First-principles data

With DFT (r2SCAN), we obtain for KSrMnRuO6 (space group F-43m) a G of 98 GPa and a Young's modulus of 243 GPa. Calculations on WMnB$_{4}$ (space group R$\bar{3}$m, rhombohedral) with DFT (r2SCAN) yield a G of 188 GPa and a Young's modulus of 446 GPa. With DFT (r2SCAN), we obtain for MoB$_{2}$O$_{6}$ (space group Pmn2$_{1}$, orthorhombic) a G of 27 GPa and a Young's modulus of 61 GPa. With r²SCAN+rVV10, we obtain for ThTe$_{2}$I$_{2}$ (space group C2/m, monoclinic) a G of 10 GPa and a Young's modulus of 25 GPa. With r²SCAN+U, we obtain for CsVF$_{3}$ (space group P6$_{3}$/mmc, hexagonal) a G of 31 GPa and a Young's modulus of 80 GPa. With DFT (r2SCAN), we obtain for Cd$_{3}$IrO$_{6}$ (space group P$\bar{3}$1c, trigonal) a G of 33 GPa and a Young's modulus of 91 GPa. Calculations on alpha-Fe$_{2}$O(PO$_{4}$) with r²SCAN+U yield a G of 52 GPa and a Young's modulus of 138 GPa. Calculations on VCr$_{2}$P$_{3}$ (space group P6$_{3}$/mcm, hexagonal) with DFT (r2SCAN) yield a G of 77 GPa and a Young's modulus of 189 GPa. Calculations on Li$_{2}$NiSc$_{2}$S$_{5}$ (space group R$\bar{3}$m, rhombohedral) with DFT (r2SCAN) yield a G of 22 GPa and a Young's modulus of 56 GPa. With DFT (r2SCAN), we obtain for vanadium dioxide(R) a G of 120 GPa and a Young's modulus of 310 GPa. With DFT (r2SCAN), we obtain for Na$_{2}$MgSc$_{2}$Te$_{5}$ (space group P3m1, trigonal) a G of 17 GPa and a Young's modulus of 43 GPa. Calculations on BaMnNi$_{2}$AlAs$_{2}$ (space group I4/mmm, tetragonal) with DFT (r2SCAN) yield a G of 37 GPa and a Young's modulus of 96 GPa.